DFT results

| formula | symmetry | case | theory | remark | result |
|---|---|---|---|---|---|
| Cd3SnSe4 | P4/mmm, #123 | neutral tin vacancy, 32-atom simulation cell, with respect to the elemental phases | r2SCAN | - | defect formation energy 0.47 eV |
| YNi2Ga | R-3m, #166 | - | r2SCAN | - | lattice constant a 4.107 Å; lattice constant c 13.59 Å; density 6.925 g/cm³; mean distance to the nearest neighbour 2.489 Å; shortest distance between two atoms 2.413 Å |
| 6H-ZnS | - | zirconium substituting for zinc (site 3 of 3), 1 in every 18 substituted | r2SCAN | - | lattice constant a 3.830 Å; lattice constant c 18.82 Å; mean distance from the doped site to its 4 nearest neighbours 2.523 Å; change in volume per atom 2.041 % |
| Pt4Ni4Ga | - | (100) slab, ca. 8 Å thick, in the ordered crystal's own setting | PBEsol | - | density of states within about 0.2 eV of the Fermi level 1.385 states/eV per atom; spin polarisation near the Fermi level -44.58 %; largest spin moment on one atom 0.601 μB |
| HfZrGa2(110) surface | I41md, #109 | 4.1 Å thin film | r2SCAN | doubtful | ionization potential 4.50 eV |
| Sn2Ge3C | Imm2 | (100) surface, 3.9 Å film | HISS | - | theoretical band gap 1.18 eV |
| GaAlSb2 | Pmn21, #31 | - | PET-OMat-S (machine-learned potential) | - | energy of formation -0.14 eV per atom |
| In2Ga2N3As | R3m | Zn substituting for In (4-fold site), 1 in 8 | r2SCAN | - | density of states within about 0.4 eV of the Fermi level 0.062 states/eV per atom |
| Sr6RhGa2 | P-62m, #189 | - | PET-OMAD-S (machine-learned potential) | - | elastic constant C44 19.00 GPa; Poisson's ratio (Hill average) 0.300; longitudinal speed of sound in a polycrystal 3.043 km/s; transverse speed of sound in a polycrystal 1.628 km/s; elastic Debye temperature 169.3 K |
| BaLaCuO4 | I4mm, #107 | neutral copper vacancy, 35-atom simulation cell, with respect to the elemental phases | r2SCAN | - | defect formation energy 3.14 eV |
| MnFeAl2 | Cmcm, #63 | neutral manganese vacancy, 32 atoms per supercell | r2SCAN | doubtful | density of states within about 0.4 eV of the Fermi level 0.532 states/eV per atom; spin polarisation near the Fermi level -37.07 %; net spin moment of the cell 31.36 μB; largest spin moment on one atom 3.352 μB |
| SrAl4O7 | C2/c | Mo substituting for Sr, 1 in 4 | r²SCAN+rVV10 | - | net spin moment of the cell 4 μB; largest spin moment on one atom 2.597 μB |